Simulation summary

compound; space group; theory; ⟨q_Bader⟩(Cu) [e]; ⟨q_Bader⟩(In) [e]; ⟨q_Bader⟩(F) [e]
Cu2InF8; C2/m; DFT-r2SCAN; 1.63; 2.24; -0.69